DFT results

La2NiO6Zn in C2/m, neutral missing Zn atom, relative to the pure elements, supercell of 40 atoms | HSE06 (remark: doubtful: it includes the strain energy of another functional's geometry) | defect formation enthalpy ΔHf 6.36 eV
MgPb7Se8 in C2/m | PBEsol | mean atomic volume 27.4 Å3/atom
V2W5 in C2/m, (001) surface, 20.6 Å film | HISS | density of states within about 0.2 eV of the Fermi energy 0.448 states/eV per atom
FeNiSe4 in C2/m | rVV10 | density of states within about 0.4 eV of the Fermi energy 0.718 states/eV per atom | spin polarisation of the electronic states near the Fermi level -39.75 % | highest spin moment of any atom 1.482 μB
GeSi7Ti6Zr2 in Cm, neutral Zr on the Ti site (site 3 of 5), relative to the pure elements, supercell of 32 atoms | r²SCAN+SOC (remark: doubtful: it includes the strain energy of another functional's geometry) | defect formation enthalpy ΔHf -0.29 eV
Cu2InZr in Fm-3m, (110) surface, 6.7-Å-thick slab | HSE06 | E_vac − EF 4.43 eV
Cs4H5K in R-3m, (11-20) surface, 6.5-Å-thick slab | GAM | valence band maximum below the vacuum level 2.94 eV
Al3CoSc2 in P63/mmc, neutral Al on the Co site, 36-site supercell | r2SCAN | average outward displacement of the defect's nearest neighbors 0.119 angstrom | largest displacement of a host atom 0.122 angstrom
BFeTa in P-62m, (10-10) surface, 20.5-Å-thick slab | PBEsol+DMFT | largest long-lived d-shell local moment in the paramagnetic state 0.521 μB | instantaneous d-shell moment (maximum over sites) 1.889 μB | quasiparticle mass renormalization 1.433
Co4Ni2Pt in R3m, (11-20) surface, 3.8-Å-thick slab | PBEsol | density of states within about 0.2 eV of the Fermi energy 1.409 states/eV per atom | spin polarisation of the electronic states near the Fermi level -71.82 % | highest spin moment of any atom 2.014 μB
Hf4ZnN2S in P-6m2, Se substituting for N, 1 in 8 | PBEsol | ΔE_sub 4.12 eV
HfSiTi in P31m, neutral missing Si atom (next to 6 Hf and 3 Ti), relative to the pure elements, supercell of 27 atoms | PET-MAD-S 1.6 (machine-learned potential) | defect formation enthalpy ΔHf 3.79 eV
GeS2 in I-42d, Ru atom occupying a Ge lattice site, 1 out of 10 | HSE06 | ΔE_sub 1.43 eV
NbTe5 in Cmcm, neutral Te-on-Nb antisite, 36-atom cell | HSE06+D3(BJ) | density of states within about 0.4 eV of the Fermi energy 0.289 states/eV per atom
CuPt2Sc4Zn in R-3m, (11-20) surface, 11.5-Å-thick slab | HISS (remark: doubtful: it includes the strain energy of another functional's geometry) | γ_surf 1.38 J/m²
AlGa2InO6 in P31 | PBEsol | median photon energy of the optical transitions 9.112 eV | mixing enthalpy with respect to P61 InGaO3 and P61 AlGaO3 20.96 meV/atom